{"formula": "La₅TlSe₄", "sg": "I4/m", "xc": "PET-OMat-S (machine-learned potential)", "C44 [GPa]": 14.95, "Poisson's ratio (Voigt–Reuss–Hill average)": 0.296, "polycrystalline longitudinal elastic wave velocity v_l [km s⁻¹]": 3.737, "polycrystalline transverse sound velocity [km s⁻¹]": 2.011, "θ_D from elastic constants [K]": 215.3}
{"formula": "Lu2SnSe", "sg": "R-3m", "xc": "DFT-r2SCAN", "bulk modulus [GPa]": 63}
{"formula": "AgBGeO₄", "sg": "I4̄", "xc": "DFT-HSE06", "computed smallest direct gap [eV]": 4.205, "median optical excitation energy [eV]": 12.71}
{"formula": "SrMg₃PbN₄", "sg": "Cm", "case": "ε_[001] = -3%, uniaxial", "xc": "PET-OMat-S (machine-learned potential)", "cell volume per atom [A^3/atom]": 15}
{"formula": "Rb₂Li₂SeTe", "sg": "P4mm", "xc": "DFT-r2SCAN", "cell volume per atom [A^3/atom]": 30}
{"formula": "Cd₂Hg₃S₅", "sg": "R3m", "case": "ε_[11̄00] = +2.4%, uniaxial", "xc": "DFT-r2SCAN", "energy relative to the unstrained structure [meV/atom]": 2.056, "uniaxial stress (+ tensile, − compressive) [GPa]": 1.136}
{"formula": "RuIrNi₃Al₅", "sg": "P4mm", "case": "(001) biaxial strain, ε = +1%", "xc": "DFT-r2SCAN", "lattice strain perpendicular to the (001) planes [%]": -1.338}
{"formula": "In₃TiSn₂O₆", "sg": "C2/c", "xc": "DFT-HSE06", "D(E) averaged from about 0.4 eV below to about 0.4 eV above E_F [states/eV per atom]": 0.119}